First-principles data

[optB88-vdW] alpha-iron: bulk modulus B0 = 194 GPa; vs lab value: bulk modulus 168.3 GPa (bcc)
[GFN1-xTB (tight binding)] Ga5Al3P4As4 (space group Cm): bulk modulus B0 = 58 GPa